Computed values

At the DFT (r2SCAN) level, Y8SiSe3S4 (space group R-3m) shows a bulk modulus B of 87 GPa.
According to DFT (r2SCAN), orthorhombic La-Ag-Ga compound La₃Ag₃Ga₈ (space group #71) has a bulk modulus B of 77 GPa.
At the DFT (r2SCAN) level, monoclinic AgZnAsS₃ (space group #9) shows a bulk modulus B of 47 GPa.
At the r²SCAN+rVV10 level, monoclinic C₁₃H₁₅NOS₂ (space group #4) shows a bulk modulus B of 10 GPa.
According to r²SCAN+rVV10, C20H8F12N2O8Ru2 (space group P-1) has a bulk modulus B of 14 GPa.
At the r²SCAN+rVV10 level, orthorhombic praseodymium indium chloride (PrIn₂Cl₅) (space group #62) shows a bulk modulus B of 24 GPa.
According to DFT (r2SCAN), Mo2MnGaN (space group P4/mmm) has a bulk modulus B of 208 GPa.
According to r²SCAN+U, trigonal LaFeTeO₆ (space group #163) has a bulk modulus B of 140 GPa.
According to DFT (r2SCAN), hexagonal Ca-Pd-Sn compound CaPdSn (space group #189) has a bulk modulus B of 75 GPa.
At the DFT (r2SCAN) level, tetragonal Y-Au-Ga compound YAu₂Ga₂ (space group #139) shows a bulk modulus B of 107 GPa.
At the DFT (r2SCAN) level, tetragonal vanadium ruthenium silicide (V₅RuSi₂) (space group #115) shows a bulk modulus B of 229 GPa.
At the DFT (r2SCAN) level, Sc3Pt2Ga3 (space group P-62m) shows a bulk modulus B of 108 GPa.
According to DFT (r2SCAN), La5Al2Ge (space group I4/mcm) has a bulk modulus B of 46 GPa.
At the DFT (r2SCAN) level, tetragonal lanthanum cobalt iridium phosphide (La₂CoIr₄P₃) (space group #115) shows a bulk modulus B of 187 GPa.
According to DFT (r2SCAN), tetragonal V-Mo compound VMo₇ (space group #123) has a bulk modulus B of 264 GPa.
At the r²SCAN+U level, orthorhombic strontium vanadium oxide (SrV₃O₇) (space group #62) shows a bulk modulus B of 42 GPa.